DFT results

DFT-r2SCAN predicts that Mn3Pd4Sn [I4/mmm] has an absorptive part of the interband relative permittivity at 0.5 eV of 50, an absorptive part of the interband relative permittivity at 0.75 eV of 45, an absorptive part of the interband relative permittivity at 1 eV of 38, an absorptive part of the interband relative permittivity at 1.25 eV of 39, an absorptive part of the interband relative permittivity at 1.5 eV of 28 and an absorptive part of the interband relative permittivity at 2 eV of 21.
DFT-r2SCAN gives BaLaGaO<sub>4</sub> [P2<sub>1</sub>2<sub>1</sub>2<sub>1</sub>, no. 19] a modulus of rigidity of 49.1 GPa, a tensile modulus of 128 GPa, a Poisson coefficient of 0.30, a ρ of 6.33 g/cc, an incompressibility K of 106 GPa and an A<sub>U</sub> of 0.34.
DFT-HSE06 predicts that PbVO<sub>2</sub>(PO<sub>4</sub>) [P2<sub>1</sub>/c, no. 14] has a calculated E<sub>g</sub>^dir of 3.67 eV, a calculated fundamental gap including spin–orbit effects of 3.62 eV and a calculated minimum vertical band gap in the presence of SOC of 3.64 eV.
DFT-r2SCAN predicts that RuPd [P4/nmm] has a shortest Ru–Ru bond length of 2.56 Å and a shortest Pd–Pd bond length of 2.71 Å.
DFT-r2SCAN predicts that LaMg<sub>9</sub>Zn<sub>3</sub> [C2/m, no. 12] has a density of states at the Fermi energy of 0.33 per eV per atom.
DFT-r2SCAN predicts that W<sub>4</sub>Mn [I4/m, no. 87] has a density of states at the Fermi energy of 0.87 per eV per atom.
DFT-r2SCAN predicts that ordered Mg<sub>0.25</sub>Zn<sub>0.75</sub>Ag [P4/mmm, no. 123] has a V/N of 16.0 Å³ per atom.
DFT-r2SCAN predicts that Ca<sub>3</sub>Rh<sub>2</sub>Au [P4/mmm, no. 123] has an avg. Bader vol. (Rh) of 27.8 Å3, an avg. Bader vol. (Au) of 30.4 Å3 and an avg. Bader vol. (Ca) of 13.0 Å3.
DFT-r2SCAN gives VNi<sub>3</sub>Rh [Cm, no. 8] a modulus of rigidity of 96.0 GPa, a tensile modulus of 253 GPa, a Poisson coefficient of 0.32, a ρ of 9.43 g/cc, an incompressibility K of 233 GPa and an A<sub>U</sub> of 1.0.
r²SCAN+rVV10 predicts that La<sub>4</sub>IrPS<sub>2</sub> [P2/m, no. 10] has a V/N of 26.5 Å³ per atom.
DFT-r2SCAN predicts that NdNi2Sb2 [I4/mmm] has a total DOS at the Fermi energy calculated with SOC of 0.35 per eV per atom.
r²SCAN+U gives ZnCrF5 [P21/c] a Cr–F nearest-neighbor distance of 1.88 Å and a Zn–F nearest-neighbor distance of 1.91 Å.
r²SCAN+rVV10 gives Ca3BiTe [Cmce] a m<sub>e</sub>*[001] of 0.47 mₑ, a b-axis electron effective mass of 0.73 mₑ and an electron effective mass m<sub>e</sub>* along the a direction of 1.1 mₑ.
r²SCAN+U gives Na<sub>4</sub>CrSbO<sub>6</sub> [C2, no. 5] a modulus of rigidity of 69.2 GPa, a tensile modulus of 170 GPa, a Poisson coefficient of 0.23, a ρ of 4.46 g/cc, an incompressibility K of 101 GPa and an A<sub>U</sub> of 0.47.
DFT-r2SCAN gives La<sub>5</sub>CoZn<sub>2</sub> [Pbam, no. 55] a calculated E<sub>gap</sub> of 0.00 eV.
DFT-r2SCAN predicts that Ba<sub>2</sub>BiCmO<sub>6</sub> [P2<sub>1</sub>/c, no. 14] has a magnitude of the Bi quadrupole coupling constant of 12.8 MHz and a highest Bi NQR frequency of 1.96 MHz.